monoclinic AgAlSn2S4 in P2_1/c, Sn-site In by r2SCAN+rVV10, against HSE06's band edges → donor depth below Ec 1.63 eV, acceptor ionization energy 0.97 eV, trap depth of the deepest defect level, relative to the nearest band edge 0.97 eV
tetragonal Ba5Sb2O2 in P4/mmm by r2SCAN → electronic contribution to the dielectric constant from r2SCAN 7.43